We ran PBEsol on the (010) CoNi2 surface (C2/c) (t_film = 11.0 Å) and found that its E_surf is 2.9 J m-2.

We ran r2SCAN on the (100) MgMnP surface (P4/nmm) (t_film = 9.3 Å) and found that its mean nearest-neighbor separation is 2.455 Å, its vertical distance between the film's topmost and bottommost nuclei is 7.719 Å and its minimum interatomic distance is 2.350 Å.

When the (010) Hf2CuGe2 surface (C2/m) (t_film = 7.6 Å) is calculated with PBEsol, the DOS within ~0.2 eV of EF is 0.735 states/eV per atom.

When WTa2Ru5 (Fmm2) is calculated with r2SCAN, the enthalpy of formation is -0.1 eV/atom.